Simulation summary

Crystal; System; Method; Result
IrCl3 + HCl → IrHCl4 (gas phase, oxidative addition); -; ωB97X-D3(BJ); "Hirshfeld charge on the Ir in the first reactant 0.28 e; Cl-H distance (reacting bond in the second reactant) 1.28 Å; Cl-H Mayer bond order (reacting bond in the second reactant) 0.99; Hirshfeld charge on the Cl in the second reactant -0.13 e"
oxidative addition reaction Ir(Me-amd)(CO)(g) + NH3(g) → IrH(Me-amd)(NH2)(CO)(g); Me-amd: N,N'-dimethylacetamidinate; ωB97X-D3(BJ); "Hirshfeld charge on the Ir in the first reactant 0.06 e; N-H distance (reacting bond in the second reactant) 1.01 Å; N-H Mayer bond order (reacting bond in the second reactant) 1.00; Hirshfeld charge on the N in the second reactant -0.33 e"
oxidative addition reaction Ir(Me-amd)(CO)(g) + HCl(g) → IrH(Me-amd)Cl(CO)(g); Me-amd: N,N'-dimethylacetamidinate; ωB97X-D3(BJ); "Hirshfeld charge on the Ir in the first reactant 0.06 e; Cl-H distance (reacting bond in the second reactant) 1.28 Å; Cl-H Mayer bond order (reacting bond in the second reactant) 0.99; Hirshfeld charge on the Cl in the second reactant -0.13 e"